DFT results

G-phase V₆Ni₁₆Si₇, Zn at the Si position (Zn_Si) (site 2 of 2), substitution level 1/7 by MACE-MPA-0 (machine-learned potential) -> substitution energy E_sub 2.3 eV
aurostibite (gold diantimonide), Pt at the Au position (Pt_Au), substitution level 1/8 by SevenNet-l3i5 (machine-learned potential) -> substitution energy E_sub -1.3 eV